Computed values

crystal & space group & method & remark & formation energy [eV/atom] & lab value \\
\hline
PbGeP2 & I-42d, No. 122 & DFT (r2SCAN) & - & 0.1 & - \\
Sc5Sb4O & Immm & mBEEF & doubtful: it includes the strain energy of another functional's geometry & -1.2 & - \\
MgZrO3 & P4mm & MACE-MPA-0 (machine-learned potential) & - & -2.9 & - \\
Co2Mo2Si3Ge & P4mm, No. 99 & PET-OMat-S (machine-learned potential) & - & -0.2 & - \\
BaCo2Ga5 & Immm, No. 71 & DFT (PBEsol) & - & -0.4 & - \\
δ-Ni2Al3 & P-3m1, No. 164 & WC & doubtful: it includes the strain energy of another functional's geometry & -0.6 & formation enthalpy = -282.6 kJ/mol (δ) \\
NiRu6Al & P4/mmm & MACE-MPA-0 (machine-learned potential) & - & 0.0 & - \\
NaLiNb2S4 & P-3m1 & rVV10 & - & -1.4 & - \\
Cu3Pt2Ni & P3m1 & DFT (PBEsol) & - & 0.0 & - \\
TiFe2In & P4/mmm, No. 123 & DFT (PBEsol) & - & -0.1 & - \\
Sr2SH2 & P-3m1, No. 164 & WC & doubtful: it includes the strain energy of another functional's geometry & -1.2 & - \\
Ti4Ge3O & Cmmm, No. 65 & DFT (r2SCAN) & - & -0.8 & - \\
BiSbSeTe2 & C2, No. 5 & SevenNet-l3i5 (machine-learned potential) & doubtful: it relaxed to a cell whose proportions differ from the given one's by over 8% & -0.1 & - \\
TiMoRuIr5 & Pmm2, No. 25 & DFT (PBEsol) & - & -0.5 & - \\
ZrNbSe4 & P2/m & vdW-DF & doubtful: it includes the strain energy of another functional's geometry & -1.1 & - \\
ordered Ta0.75Nb0.25Ru & I4/mmm, No. 139 & revTPSS & doubtful: it includes the strain energy of another functional's geometry & -0.3 & - \\
LiMn2Rh3 & P4/mmm, No. 123 & DFT (r2SCAN) & - & -0.3 & - \\
RhNiSi3Ge & P2/m & DFT (PBEsol) & - & -0.4 & - \\
In2BNAs2 & Imm2 & DFT (r2SCAN) & - & 0.0 & - \\
Tl2Pd3Se4 & Fmmm, No. 69 & DFT (r2SCAN) & doubtful: it includes the strain energy of another functional's geometry & -0.4 & - \\
Au2NiSn & R3m & rev-vdW-DF2 & doubtful: it includes the strain energy of another functional's geometry & 0.0 & - \\
MoP2 & Pa-3, No. 205 & optB86b-vdW & doubtful: it includes the strain energy of another functional's geometry & 0.2 & - \\
YWAs3 & P21/m, No. 11 & SCAN+rVV10 & - & -0.2 & - \\
MoIr3Ni2 & C2/m, No. 12 & RPA@PBEsol & doubtful: it includes the strain energy of another functional's geometry & 0.0 & - \\
BaTa4O6 & P4/mmm, No. 123 & SCAN+rVV10 & - & -2.7 & - \\
Fe3CuO & Pm-3m & BEEF-vdW & - & -0.1 & - \\
Mg6LaSc & P4/mmm, No. 123 & hybrid DFT (HSE06) & doubtful: it includes the strain energy of another functional's geometry & -0.1 & - \\
Co2Al2Si & P-3m1, No. 164 & DFT (r2SCAN) & - & -0.5 & - \\
Sn3S2Te & Immm, No. 71 & hybrid DFT (HSE06) & doubtful: it includes the strain energy of another functional's geometry & -0.3 & - \\
TaPd5Si & P4/mmm, No. 123 & DFT (PBEsol) & - & -0.6 & - \\
Na3Ag3As2 & R-3m & hybrid DFT (HSE06) & - & -0.3 & - \\
LiMgAg2Au3 & C2, No. 5 & DFT (PBEsol) & - & -0.2 & - \\